Computed values

α-cristobalite SiO2(101) with 4.9 single silanols per nm², band of the bend of OH bonded to Si (mixed with the Si-O stretch of OH bonded to Si; motion of the slab's own bonds; the higher in wavenumber of 2 such; 2 modes per cell) at the reacting site before the step O-SiMe3* + AlMe3 → O-AlMe2* + SiMe4 (earlier: SiMe3(NMe2) binds at O-H and loses NMe2 as HNMe2), 1.6 nm² cell / PBEsol (remark: not checked against measurements) / out-of-plane IR intensity per cell 11 km/mol